Calculated properties

Within TASK, an O-vacancy defect near the Hf0.5Zr0.5O2(100) (orthorhombic)/Al2O3 (amorphous) interface (depth in a-Al2O3 = 0.0 Å, relative to interface 1) (remark: one site in one model; one charge is only metastable; the same calculation in HSE06 missed its lab check) is found to have a thermodynamic transition level (-1/-2) with respect to the valence band maximum of orthorhombic Hf0.5Zr0.5O2 of 5.23 eV. interstitial oxygen close to the interface of o-Hf0.5Zr0.5O2(100) with amorphous SiO2 (1.3 Å from interface 1 on the a-SiO2 side, q = 0: 1 O + 1 Si neighbours, q = -2: 1 Hf + 1 Si neighbours) was studied in HISS (remark: one site in one model; the same calculation in HSE06 missed its lab check), where its thermodynamic transition level (0/-2) with respect to the valence band maximum of orthorhombic Hf0.5Zr0.5O2 equals 2.82 eV.